First-principles data

When the V<sub>Fe</sub><sup>×</sup> defect (site 1 of 2) in FeZnPO<sub>5</sub> (space group P-1) (32-atom cell) is calculated with DFT (r2SCAN), the mean outward NN displacement Δr around the defect is 0.205 Å and the max. displacement of host atoms is 1.034 Å.